Calculated properties

Q: What does PBEsol give for the (11-28) facet of MoCoP2 in P63/mmc (spin polarisation off)?
A: The electron work function is 4.95 eV.